| Crystal | Case | Theory | Shortest bond from adsorbate N to surface Mo [Å] | N-H bond length within the adsorbate [Å] | N-N bond length within the adsorbate [Å] |
|---|---|---|---|---|---|
| N2H4 adsorbed on Mo(321) precovered with 7.2 Cl per nm² | 1.11 nm² cell | rev-vdW-DF2 | 2.27 | 1.03 | 1.47 |